β-Si3N4(0001) with 6.0 OH and 6.0 NH per nm², dicarbonyl(methylcyclopentadienyl)(nitrosyl)molybdenum adsorbed, 1.50 nm² cell by r2SCAN+rVV10 (remark: the slab has a lower form) => d_min(O_molecule–H_surface) 2.12 angstrom, Bader net charge of the adsorbate 0.01 e